Relaxed structures from a DFT study of interstitial H at the perfect basal screw dislocation in GaN (P63mc)

They can include metastable forms and reference structures, such as a clean host or a free molecule. Learned potentials proposed many of the starting structures, and made any amorphous part.

The defect in the dipole's cell (Ga288HN288, net moment 1 μB), relaxed in r2SCAN:
577
Lattice="16.6421 -15.5336 1.5917 16.5744 15.5336 -1.592 0 0 12.7345" pbc="T T T"
N 23.279 7.39 -0.743
Ga 10.365 8.078 -0.617
N 12.207 7.45 -0.468
Ga 21.446 8.068 -0.537
N 21.441 10.027 -0.51
Ga 12.207 10.668 -0.484
N 21.437 4.834 -0.409
Ga 12.219 5.5 -0.407
N 17.736 7.456 -0.408
Ga 15.896 8.09 -0.396
N 15.898 10.04 -0.403
Ga 17.738 10.675 -0.402
N 15.898 4.865 -0.3
Ga 17.736 5.507 -0.31
N 17.732 12.626 -0.332
Ga 15.894 13.262 -0.307
N 12.2 2.265 -0.169
N 17.675 2.267 -0.068
Ga 15.861 2.915 -0.11
Ga 21.26 2.896 -0.103
N 22.971 2.071 0
Ga 29.747 2.911 0.148
N 15.904 -0.324 0.164
Ga 12.235 0.32 0.191
Ga 17.731 0.318 0.16
N 3.864 2.27 0.2
Ga 15.919 -2.271 0.316
N 21.379 -0.394 0.293
N 25.973 2.25 0.285
N 12.244 -2.912 0.389
N 17.755 -2.916 0.355
N 10.424 -0.321 0.379
Ga 10.41 -2.265 0.526
Ga 21.423 -2.323 0.467
Ga 23.199 0.206 0.499
N 10.407 -5.489 0.633
Ga 7.611 2.901 0.562
N 7.615 4.85 0.615
Ga 26.057 5.491 0.566
Ga 23.302 -4.869 0.685
N 23.28 -2.918 0.687
Ga 24.201 8.067 0.83
Ga 6.701 -4.852 0.915
N 24.23 4.829 0.918
N 27.011 -5.506 0.951
N 6.689 -2.897 0.951
Ga 9.445 5.487 0.973
N 9.432 7.439 0.962
Ga 27.011 -2.273 1.068
Ga 24.233 2.891 1.09
N 20.503 7.45 1.074
Ga 13.133 8.087 1.131
N 13.135 10.036 1.113
Ga 20.506 10.67 1.098
N 28.847 -2.917 1.2
Ga 4.853 -2.274 1.164
N 27.02 -0.324 1.209
N 13.144 4.861 1.21
Ga 20.504 5.503 1.187
N 14.973 7.454 1.198
Ga 18.663 8.089 1.173
N 18.665 10.04 1.18
Ga 14.974 10.674 1.19
Ga 6.644 0.348 1.308
N 9.392 2.25 1.252
N 18.661 4.867 1.287
Ga 14.979 5.504 1.278
N 14.973 12.623 1.27
Ga 18.658 13.262 1.267
N 4.838 -0.324 1.381
N 32.536 -0.321 1.437
Ga 28.84 0.314 1.391
Ga 13.123 2.914 1.419
Ga 1.15 0.323 1.466
N 14.949 2.271 1.499
N 20.385 2.253 1.522
Ga 18.59 2.916 1.505
N 15.006 -13.266 1.698
Ga 18.686 -12.617 1.737
Ga 14.987 0.322 1.738
N 28.819 2.262 1.728
N 13.163 -0.321 1.801
N 18.647 -0.332 1.783
Ga 20.469 0.314 1.825
Ga 4.798 2.922 1.833
N 13.187 -10.675 1.946
N 18.703 -10.667 1.901
Ga 15.021 -10.031 1.897
N 15.001 -2.91 1.922
Ga 18.674 -2.279 1.942
Ga 26.998 2.913 1.863
Ga 20.538 -10.027 1.998
N 15.012 -8.082 1.981
Ga 13.174 -7.443 2.037
Ga 18.695 -7.446 2.01
N 18.691 -5.499 2.012
Ga 15.008 -4.858 1.994
Ga 13.165 -2.268 1.958
Ga 9.443 0.321 1.961
N 6.59 2.238 2.022
N 20.534 -8.08 2.105
N 13.171 -5.496 2.062
Ga 20.531 -4.872 2.101
N 20.509 -2.926 2.068
N 24.274 -0.35 2.134
N 27.006 4.857 2.116
N 9.47 -8.09 2.191
Ga 9.469 -4.854 2.236
N 9.46 -2.903 2.157
Ga 6.665 5.486 2.198
Ga 24.236 -7.456 2.316
N 24.241 -5.502 2.297
Ga 24.241 -2.291 2.291
N 7.634 -5.506 2.479
Ga 26.081 -4.867 2.532
Ga 7.638 -2.255 2.532
Ga 23.27 5.488 2.521
N 23.271 7.441 2.451
N 26.072 -2.918 2.623
N 10.389 4.851 2.606
Ga 10.365 8.08 2.568
Ga 21.433 8.087 2.65
N 7.684 -0.313 2.75
N 12.207 7.451 2.717
N 21.437 10.039 2.675
Ga 12.209 10.668 2.7
N 3.921 -2.91 2.753
Ga 29.777 -2.274 2.814
Ga 26.054 0.318 2.807
N 23.185 2.22 2.836
Ga 10.374 2.909 2.845
N 21.436 4.866 2.778
Ga 12.219 5.501 2.778
N 17.737 7.457 2.775
Ga 15.897 8.091 2.788
N 15.898 10.04 2.781
Ga 17.738 10.677 2.78
N 15.902 4.865 2.884
Ga 17.739 5.508 2.874
N 17.733 12.627 2.852
Ga 15.895 13.263 2.877
N 2.078 -0.321 3.034
N 29.787 -0.324 2.963
Ga 3.902 0.336 3.021
Ga 31.614 0.319 3.044
N 12.198 2.266 3.021
Ga 21.394 2.912 3.017
N 17.695 2.271 3.12
Ga 15.873 2.916 3.077
N 17.766 -13.265 3.304
Ga 15.939 -12.62 3.299
N 15.911 -0.32 3.35
Ga 17.738 0.324 3.349
Ga 29.775 2.918 3.315
Ga 12.234 0.321 3.377
N 3.865 2.27 3.383
N 15.947 -10.671 3.472
Ga 17.781 -10.028 3.498
N 17.758 -2.908 3.542
Ga 15.921 -2.268 3.501
N 21.438 -0.326 3.459
N 26.019 2.263 3.452
N 21.467 -10.661 3.59
Ga 12.262 -10.026 3.558
N 12.244 -8.076 3.633
N 17.774 -8.079 3.594
Ga 15.936 -7.441 3.573
N 15.932 -5.493 3.587
Ga 17.77 -4.857 3.596
N 12.242 -2.912 3.574
Ga 21.454 -2.277 3.648
N 10.423 -0.32 3.562
Ga 23.25 0.344 3.58
Ga 21.467 -7.448 3.713
N 21.469 -5.498 3.705
Ga 12.245 -4.857 3.658
Ga 10.41 -2.262 3.707
Ga 7.609 2.902 3.747
Ga 26.068 5.518 3.746
Ga 10.404 -7.439 3.769
N 10.405 -5.49 3.811
N 7.615 4.851 3.799
N 23.303 -8.095 3.886
Ga 23.306 -4.857 3.87
N 23.292 -2.904 3.869
Ga 24.208 8.11 4.012
N 27.012 -5.502 4.136
Ga 6.7 -4.848 4.092
N 6.688 -2.894 4.131
N 24.24 4.876 4.1
N 9.431 7.442 4.146
Ga 27.019 -2.271 4.247
Ga 24.253 2.932 4.191
Ga 9.444 5.49 4.157
Ga 4.852 -2.273 4.345
N 20.499 7.46 4.259
Ga 13.134 8.088 4.315
N 13.135 10.037 4.298
Ga 20.502 10.681 4.282
N 28.853 -2.917 4.383
N 27.044 -0.323 4.379
N 9.389 2.25 4.437
N 13.148 4.862 4.394
Ga 20.499 5.511 4.372
N 14.974 7.454 4.382
Ga 18.659 8.093 4.358
N 18.662 10.044 4.364
Ga 14.974 10.674 4.375
Ga 6.643 0.349 4.492
N 18.666 4.868 4.47
Ga 14.983 5.504 4.463
N 14.973 12.624 4.455
Ga 18.655 13.265 4.452
N 4.836 -0.323 4.564
N 32.538 -0.321 4.622
Ga 28.862 0.317 4.567
Ga 13.13 2.915 4.603
Ga 1.151 0.324 4.65
N 14.96 2.273 4.683
N 20.477 2.279 4.666
Ga 18.65 2.917 4.671
N 15.024 -13.266 4.873
Ga 18.687 -12.615 4.919
Ga 14.992 0.325 4.923
N 28.869 2.265 4.892
N 13.167 -0.318 4.984
N 18.684 -0.316 4.96
Ga 20.511 0.341 5.005
Ga 4.795 2.923 5.017
Ga 27.067 2.938 4.997
N 13.197 -10.668 5.119
N 18.704 -10.666 5.083
Ga 15.03 -10.026 5.075
N 15.003 -2.906 5.106
Ga 13.167 -2.266 5.141
Ga 18.689 -2.267 5.123
Ga 9.442 0.322 5.146
Ga 20.539 -10.025 5.18
N 15.015 -8.077 5.163
Ga 13.178 -7.435 5.215
Ga 18.698 -7.44 5.193
N 13.173 -5.489 5.243
N 18.699 -5.49 5.195
Ga 15.011 -4.854 5.176
N 20.528 -2.901 5.241
N 6.588 2.239 5.206
N 20.536 -8.078 5.287
Ga 20.539 -4.854 5.28
N 9.463 -2.893 5.338
N 24.292 -0.299 5.292
N 27.031 4.882 5.281
N 9.472 -8.067 5.375
Ga 9.475 -4.84 5.415
Ga 6.664 5.486 5.38
Ga 24.236 -7.451 5.5
N 24.242 -5.496 5.48
Ga 24.246 -2.248 5.463
N 23.264 7.501 5.62
N 7.638 -5.475 5.661
Ga 26.079 -4.857 5.713
Ga 7.637 -2.253 5.715
Ga 23.262 5.562 5.667
N 26.072 -2.905 5.801
N 10.389 4.852 5.788
Ga 10.364 8.085 5.751
Ga 21.423 8.108 5.833
N 3.919 -2.901 5.937
N 7.684 -0.311 5.933
N 12.205 7.453 5.9
N 21.431 10.057 5.86
Ga 12.207 10.671 5.884
Ga 29.777 -2.274 6
Ga 26.081 0.338 5.964
N 23.226 2.261 5.985
Ga 10.374 2.909 6.027
N 21.446 4.893 5.961
Ga 12.219 5.502 5.961
N 17.738 7.456 5.96
Ga 15.898 8.091 5.973
N 15.898 10.041 5.966
Ga 17.737 10.679 5.966
N 17.731 12.63 6.037
N 15.91 4.864 6.068
Ga 17.746 5.505 6.059
Ga 15.892 13.264 6.063
N 2.075 -0.319 6.22
N 29.786 -0.324 6.15
Ga 3.9 0.336 6.205
Ga 31.615 0.319 6.23
N 12.198 2.266 6.201
Ga 21.433 2.943 6.206
N 17.735 2.275 6.289
Ga 15.899 2.915 6.254
N 17.771 -13.264 6.487
Ga 15.945 -12.619 6.481
N 15.926 -0.315 6.529
Ga 17.758 0.327 6.526
Ga 29.791 2.919 6.498
N 21.467 -0.305 6.641
Ga 12.235 0.322 6.559
N 3.862 2.271 6.568
N 26.136 2.277 6.554
N 15.949 -10.669 6.654
Ga 12.284 -10.012 6.734
Ga 17.783 -10.026 6.68
N 17.765 -2.903 6.718
Ga 15.928 -2.265 6.681
N 10.424 -0.317 6.747
N 21.466 -10.661 6.773
N 12.255 -8.065 6.814
N 17.775 -8.078 6.774
Ga 15.938 -7.439 6.756
N 15.934 -5.49 6.769
Ga 17.773 -4.853 6.777
Ga 12.251 -4.85 6.841
N 12.245 -2.906 6.757
Ga 21.465 -2.262 6.83
Ga 23.281 0.385 6.762
Ga 10.418 -7.415 6.944
Ga 21.468 -7.446 6.893
N 21.474 -5.494 6.882
Ga 10.411 -2.259 6.892
Ga 7.609 2.902 6.929
Ga 26.112 5.572 6.91
N 10.411 -5.472 6.991
Ga 23.31 -4.845 7.05
N 23.302 -2.886 7.043
N 7.614 4.851 6.982
N 23.304 -8.094 7.068
Ga 24.442 3.086 7.149
N 24.266 5.02 7.198
Ga 24.214 8.113 7.196
N 27.009 -5.495 7.319
Ga 6.699 -4.84 7.28
N 6.688 -2.887 7.317
Ga 9.443 5.49 7.339
N 9.43 7.442 7.327
Ga 27.013 -2.265 7.429
N 20.501 7.462 7.445
Ga 4.851 -2.27 7.53
Ga 13.133 8.089 7.498
Ga 18.661 8.093 7.543
N 13.134 10.038 7.481
N 18.662 10.044 7.548
Ga 20.5 10.686 7.47
N 28.847 -2.913 7.567
N 27.03 -0.316 7.562
N 9.389 2.251 7.62
N 13.147 4.862 7.576
Ga 14.982 5.504 7.644
Ga 20.51 5.509 7.564
N 14.973 7.454 7.564
Ga 14.972 10.675 7.558
N 14.967 12.625 7.64
Ga 18.655 13.267 7.636
N 4.836 -0.32 7.748
Ga 6.643 0.349 7.676
N 18.676 4.866 7.657
N 32.532 -0.32 7.811
Ga 1.146 0.325 7.837
Ga 28.857 0.315 7.754
Ga 13.132 2.915 7.78
N 14.962 2.272 7.852
N 20.517 2.277 7.864
Ga 18.672 2.913 7.858
N 15.035 -13.266 8.057
Ga 18.684 -12.616 8.106
N 18.69 -0.317 8.14
Ga 14.996 0.324 8.101
N 28.892 2.26 8.075
N 13.171 -0.317 8.165
Ga 20.528 0.327 8.197
Ga 4.795 2.922 8.201
Ga 27.099 2.922 8.173
N 13.202 -10.666 8.302
N 18.702 -10.666 8.268
Ga 15.034 -10.026 8.26
N 15.018 -8.077 8.346
N 15.006 -2.906 8.285
Ga 13.17 -2.264 8.324
Ga 18.692 -2.269 8.303
Ga 9.442 0.322 8.33
Ga 20.537 -10.025 8.363
Ga 13.181 -7.433 8.402
Ga 18.696 -7.444 8.376
N 13.174 -5.487 8.428
N 18.695 -5.496 8.376
Ga 15.013 -4.853 8.359
N 20.524 -2.92 8.405
N 6.588 2.24 8.39
N 20.535 -8.078 8.468
Ga 20.536 -4.866 8.455
N 9.463 -2.892 8.522
N 24.255 -0.265 8.51
N 27.03 4.872 8.455
N 9.493 -8.027 8.553
Ga 9.477 -4.839 8.601
Ga 24.233 -2.236 8.647
Ga 6.664 5.485 8.563
Ga 24.235 -7.45 8.681
N 24.24 -5.495 8.659
N 7.639 -5.471 8.848
Ga 23.275 5.556 8.844
N 23.267 7.491 8.807
Ga 26.074 -4.85 8.896
Ga 7.638 -2.253 8.901
Ga 10.363 8.083 8.932
N 26.062 -2.895 8.985
N 10.389 4.852 8.971
Ga 21.426 8.105 9.018
N 21.433 10.053 9.044
N 3.918 -2.898 9.123
N 7.683 -0.311 9.118
N 21.46 4.863 9.148
Ga 12.219 5.501 9.143
N 12.205 7.452 9.082
N 17.737 7.455 9.142
N 15.898 10.041 9.148
Ga 12.204 10.671 9.067
Ga 17.737 10.677 9.15
Ga 29.769 -2.272 9.187
Ga 26.061 0.315 9.157
Ga 10.376 2.909 9.209
N 15.904 4.864 9.249
Ga 17.741 5.505 9.239
Ga 15.897 8.09 9.155
N 17.731 12.628 9.22
Ga 15.891 13.263 9.246
N 29.77 -0.322 9.345
N 2.075 -0.318 9.404
Ga 3.9 0.336 9.39
Ga 31.601 0.319 9.42
N 12.2 2.266 9.38
Ga 15.885 2.914 9.427
N 17.711 2.268 9.454
Ga 21.367 2.906 9.493
N 17.764 -13.263 9.675
Ga 15.935 -12.622 9.676
N 15.919 -0.319 9.71
Ga 12.236 0.321 9.741
Ga 17.751 0.32 9.704
N 26.18 2.232 9.748
Ga 29.756 2.911 9.712
Ga 24.478 3.082 9.685
N 15.944 -10.672 9.843
N 21.402 -0.384 9.841
N 3.862 2.271 9.752
Ga 12.286 -10.018 9.92
Ga 17.779 -10.03 9.866
Ga 15.936 -7.443 9.942
N 12.246 -2.906 9.94
N 17.762 -2.912 9.896
Ga 15.926 -2.268 9.864
N 10.425 -0.319 9.93
N 22.988 2.104 9.936
N 21.465 -10.661 9.957
N 12.257 -8.07 9.998
N 17.773 -8.082 9.958
N 15.932 -5.494 9.953
Ga 12.252 -4.85 10.027
Ga 17.771 -4.86 9.958
Ga 21.434 -2.309 10.016
Ga 21.466 -7.45 10.076
Ga 10.424 -7.412 10.138
N 21.468 -5.5 10.065
Ga 10.411 -2.262 10.077
Ga 23.227 0.256 10.059
Ga 7.61 2.902 10.112
Ga 26.107 5.545 10.099
N 23.303 -8.096 10.25
N 10.412 -5.47 10.181
Ga 23.306 -4.855 10.23
N 23.291 -2.899 10.225
N 7.614 4.85 10.165
N 24.287 4.895 10.36
Ga 24.21 8.083 10.393
N 27.007 -5.498 10.499
Ga 6.701 -4.846 10.468
N 6.689 -2.892 10.503
Ga 9.444 5.489 10.522
N 9.431 7.441 10.51
Ga 27.003 -2.268 10.622
N 20.501 7.45 10.625
Ga 4.852 -2.273 10.716
Ga 20.505 5.5 10.739
N 14.973 7.454 10.747
Ga 13.133 8.087 10.681
Ga 18.662 8.089 10.726
N 13.133 10.036 10.663
N 18.664 10.04 10.732
Ga 14.972 10.674 10.741
Ga 20.504 10.675 10.656
N 28.841 -2.915 10.752
N 27.002 -0.322 10.768
N 9.391 2.25 10.802
N 13.145 4.861 10.759
N 18.66 4.866 10.839
Ga 14.98 5.503 10.826
N 14.968 12.624 10.822
Ga 18.657 13.263 10.819
N 4.837 -0.322 10.932
Ga 6.643 0.348 10.859
Ga 28.824 0.32 10.949
N 32.532 -0.321 10.993
Ga 1.146 0.324 11.02
N 14.958 2.271 11.035
Ga 13.129 2.913 10.963
N 20.36 2.242 11.076
Ga 18.581 2.914 11.051
N 15.012 -13.266 11.254
Ga 18.683 -12.617 11.291
N 13.168 -0.319 11.349
N 18.647 -0.339 11.332
Ga 14.992 0.322 11.283
N 28.806 2.268 11.289
Ga 15.024 -10.032 11.449
Ga 20.475 0.302 11.375
Ga 4.797 2.922 11.384
Ga 26.963 2.912 11.435
N 13.189 -10.673 11.497
N 18.701 -10.667 11.453
Ga 20.537 -10.027 11.548
N 15.014 -8.082 11.532
Ga 15.01 -4.858 11.544
N 15.004 -2.909 11.469
Ga 13.168 -2.267 11.508
Ga 18.675 -2.284 11.49
Ga 9.442 0.321 11.513
Ga 13.177 -7.441 11.59
Ga 18.693 -7.45 11.56
N 13.172 -5.494 11.614
N 18.687 -5.504 11.561
Ga 20.528 -4.883 11.644
N 20.506 -2.943 11.602
N 6.59 2.239 11.573
N 9.489 -8.052 11.737
N 20.534 -8.08 11.653
N 9.461 -2.9 11.708
N 24.248 -0.348 11.73
H 23.255 2.116 11.745
N 26.999 4.856 11.664
Ga 6.665 5.484 11.748
N 24.238 -5.501 11.844
Ga 9.474 -4.849 11.79
Ga 24.235 -2.29 11.846
Ga 24.235 -7.455 11.864
N 7.637 -5.494 12.036
Ga 23.294 5.404 12.033
Ga 26.077 -4.867 12.083
Ga 7.638 -2.256 12.085
N 26.066 -2.92 12.176
N 10.388 4.851 12.155
N 3.92 -2.906 12.308
N 7.684 -0.313 12.302
Ga 29.77 -2.272 12.367
Ga 26.016 0.316 12.371
Ga 10.376 2.908 12.393
N 29.773 -0.322 12.52
N 2.077 -0.321 12.585
Ga 3.902 0.335 12.572
Ga 31.602 0.319 12.599
N 17.762 -13.264 12.859
Ga 15.933 -12.622 12.859
N 15.943 -10.673 13.028
N 21.466 -10.662 13.141
Ga 12.262 -10.034 13.114
Ga 17.778 -10.031 13.051
N 17.772 -8.083 13.145
Ga 15.934 -7.445 13.126
N 15.929 -5.497 13.138
Ga 17.768 -4.863 13.146
N 12.247 -8.082 13.185
Ga 12.247 -4.858 13.211
Ga 21.464 -7.454 13.263
Ga 10.41 -7.436 13.329
N 21.462 -5.504 13.256
N 23.303 -8.097 13.435
